Simulation summary

* gaseous IrF2Cl2, name: dichlorodifluoroiridium: ωB97X-D3(BJ) Ir(center)–F(ligand) distance 1.843 Å, Ir(center)–Cl(ligand) distance 2.204 Å, angle Cl-Ir-Cl 180 deg, Cl–Ir–F angle 90 deg, angle F-Ir-F 180 deg
* gaseous IrF2Cl2⁻, triplet, anion of: dichlorodifluoroiridium: ωB97X-D3(BJ) Ir(center)–F(ligand) distance 1.863 Å, Ir(center)–Cl(ligand) distance 2.309 Å, angle Cl-Ir-Cl 180 deg, Cl–Ir–F angle 90 deg, angle F-Ir-F 180 deg